Calculations on iron-site titanium (TiFe) in L12 Ni$_3$Fe (25% Ti-doped) with HSEsol yield a DOS near E$_F$ (about ±0.4 eV) of 0.372 states/eV per atom, a spin polarization P close to the Fermi level of -19.62 %, a net spin magnetisation per cell of 18.95 μ_B and a maximum atom-resolved spin moment of 3.531 μ_B.

With r2SCAN, we obtain for a neutral missing magnesium atom (VMg) in MgPdGa in I4mm (supercell size: 27 atoms) a DOS near E$_F$ (about ±0.4 eV) of 0.306 states/eV per atom.

With r²SCAN+rVV10, we obtain for a neutral missing nickel atom (VNi) in Ni$_4$AuGa$_3$ in P4/mmm (supercell size: 32 atoms) a DOS near E$_F$ (about ±0.4 eV) of 0.465 states/eV per atom.

With vdW-DF-C09, we obtain for IrNiCu$_2$Ag$_3$ in Cm a DOS near E$_F$ (about ±0.4 eV) of 0.794 states/eV per atom.